First-principles data

PBEsol on HSE06 geometries predicts that Zr on Al's site in wurtzite AlN (space group P63mc) (charge 0, spin 1/2, about Cs symmetry, nucleus: Al with 4 N at 1.87 to 1.91 Å, 3.3 Å from the atom with the most spin) has a quadrupole coupling eQVzz/h of ²⁷Al of -2.85 MHz and a net spin on the atom (in its Voronoi cell) of 0.015 electrons.
PBEsol on HSE06 geometries predicts that substitutional cobalt on the aluminum site in corundum (aluminum(III) oxide) (charge -2, spin 1, about C3 symmetry, nucleus: Al with 6 O at 1.90 to 1.93 Å, 2.6 Å from the atom with the most spin) has a quadrupole coupling eQVzz/h of ²⁷Al of 0.97 MHz and a net spin on the atom (in its Voronoi cell) of -0.003 electrons.